Simulation summary

We ran DD-RSH-CAM on NaGaTe2 [I-42d, #122] and found that its calculated widest gap near the Fermi level is 2.590 eV and its calculated gap between filled and empty levels is 2.590 eV.
We ran DD-PBE0+SOC on Ag2CdSiSeTe3 [Cm, #8] and found that its calculated widest gap near the Fermi level is 0.764 eV and its calculated gap between filled and empty levels is 0.764 eV.
When Li17CoO18 [R3m, #160] (far configuration) is calculated with DFT-r2SCAN (remark: doubtful: two programs disagree under PBEsol), the calculated widest gap near the Fermi level is 0.822 eV.
We ran DFT-r2SCAN on MgZnSe2 [P3m1] and found that its calculated widest gap near the Fermi level is 2.249 eV and its calculated gap between filled and empty levels is 2.249 eV.
When a Ga atom occupying an In lattice site in orthorhombic lanthanum indate (12.5% Ga doping) is calculated with rMS-RPBEl, the calculated widest gap near the Fermi level is 3.219 eV and the calculated gap between filled and empty levels is 3.219 eV.
We ran DFT-HSE06 on a neutral vacancy on the Cd sublattice (site 6 of 6) in Cd3STe2 [P3m1, #156] (supercell size: 48 atoms) and found that its calculated widest gap near the Fermi level is 1.159 eV and its calculated gap between filled and empty levels is 0.000 eV.
We ran HSE06+D3(BJ) on a neutral vacancy on the Sn sublattice (next to 3 S and 3 Se) in TiSnSSe3 [P3m1, #156] (supercell size: 36 atoms) and found that its calculated widest gap near the Fermi level is 0.528 eV and its calculated gap between filled and empty levels is 0.528 eV.
When strontium peroxide [Cmcm, #63] is calculated with DFT-HSE06, the calculated widest gap near the Fermi level is 4.405 eV and the calculated gap between filled and empty levels is 4.405 eV.
When In substituting for Zr in ZrSiC2 [P3m1] (1 in 9) is calculated with DFT-HSE06, the calculated widest gap near the Fermi level is 1.243 eV and the calculated gap between filled and empty levels is 0.000 eV.
When a K atom occupying a Sr lattice site in SrSc2TiO6 [Pmn2_1, #31] (on 1 of 4 sublattice sites) is calculated with HSEsol, the calculated widest gap near the Fermi level is 2.823 eV, the calculated gap between filled and empty levels is 1.941 eV, the net spin moment of the cell is 1 μB and the largest spin moment on one atom is 0.740 μB.
When a P atom occupying an O lattice site in KO2Cl [Cmcm, #63] (12.5% P doping) is calculated with r2SCANh, the calculated widest gap near the Fermi level is 2.139 eV, the calculated gap between filled and empty levels is 2.139 eV, the net spin moment of the cell is 1 μB and the largest spin moment on one atom is 0.354 μB.
When Cl substituting for F (site 1 of 3) in BaBOF3 [P21/c] (1 in 24) is calculated with DFT-HSE06, the calculated widest gap near the Fermi level is 8.398 eV and the calculated gap between filled and empty levels is 8.398 eV.